ordered W0.5Mo0.5O3 (space group P21/m, No. 11), -3% axial strain along [001] at fixed cross-section by rev-vdW-DF2 -> electron band mass 0.52 m_0
Au2BiSn (space group P-6m2) by PBEsol -> ΔHf -0.12 eV per atom